First-principles data

Q: What does rev-vdW-DF2//r2SCAN+rVV10 give for the reaction N(surface) + 3 HF(g) → 3 F(surface) + NH3(g) on AlN(0001), with three F for every four top Al atoms, after replacing 1.0 N per nm² by 3 F each (1.00 nm² cell) (remark: not checked against measurements; a rebuilt layer, which a real surface needn't reach; the polar slab has an unscreened field)?
A: The mean reaction energy (from zero up to this coverage) is -3.91 eV.

Q: What does r2SCAN+rVV10 give for the reaction 1/2 F2(g) → F(surface) on initially unpassivated tungsten (100) surface with fluorine adsorbed to an areal density of 30.0 atoms/nm² (0.80 nm² cell) (remark: this method missed its lab check; a rebuilt layer, which a real surface needn't reach; r2SCAN+rVV10's magnetism here may be an artefact)?
A: The mean reaction energy (from zero up to this coverage) is -3.83 eV and the mean reaction energy (from 20.0 per nm² up to this coverage) is -3.30 eV.